{"formula": "trigonal magnesium beryllium arsenide (MgBe2As2)", "sg": "P-3m1", "case": "temp. 300 K", "xc": "r²SCAN", "third-order force as a percentage of the second-order force for classical thermal displacements": 21, "percent 4-phonon contribution to τ⁻¹ of heat-carrying phonons": 14, "percentage of κ_lat carried by phonon coherences": 1}
{"formula": "YCuMnTe3", "sg": "Cmcm", "case": "at 300 K", "xc": "r2SCAN+rVV10", "third-order force as a percentage of the second-order force for classical thermal displacements": 22, "percent 4-phonon contribution to τ⁻¹ of heat-carrying phonons": 9, "percentage of κ_lat carried by phonon coherences": 7}
{"formula": "chalcopyrite ZnSiAs2", "sg": "I-42d", "case": "at 600 K", "xc": "r²SCAN", "third-order force as a percentage of the second-order force for classical thermal displacements": 23, "percent 4-phonon contribution to τ⁻¹ of heat-carrying phonons": 17, "percentage of κ_lat carried by phonon coherences": 2}
{"formula": "Cs2NaCrF6", "sg": "R-3m", "case": "at 300 K", "xc": "r2SCAN+U", "third-order force as a percentage of the second-order force for classical thermal displacements": 22, "percent 4-phonon contribution to τ⁻¹ of heat-carrying phonons": 13, "percentage of κ_lat carried by phonon coherences": 16}
{"formula": "orthorhombic yttrium scandium sulfide (YScS3)", "sg": "Pnma", "case": "temp. 300 K", "xc": "r²SCAN", "third-order force as a percentage of the second-order force for classical thermal displacements": 17, "percent 4-phonon contribution to τ⁻¹ of heat-carrying phonons": 14, "percentage of κ_lat carried by phonon coherences": 16}
{"formula": "cubic indium gallium antimonide (InGa3Sb4)", "sg": "P-43m", "case": "temp. 600 K", "xc": "r2SCAN+rVV10", "third-order force as a percentage of the second-order force for classical thermal displacements": 25, "percent 4-phonon contribution to τ⁻¹ of heat-carrying phonons": 29, "percentage of κ_lat carried by phonon coherences": 2}
{"formula": "wolframite-type ScTaO4", "case": "temp. 300 K", "xc": "r²SCAN", "third-order force as a percentage of the second-order force for classical thermal displacements": 14, "percent 4-phonon contribution to τ⁻¹ of heat-carrying phonons": 3, "percentage of κ_lat carried by phonon coherences": 4}
{"formula": "rhombohedral Ga2(SeO4)3", "sg": "R-3", "case": "temp. 300 K", "xc": "r²SCAN", "third-order force as a percentage of the second-order force for classical thermal displacements": 15, "percent 4-phonon contribution to τ⁻¹ of heat-carrying phonons": 29, "percentage of κ_lat carried by phonon coherences": 36}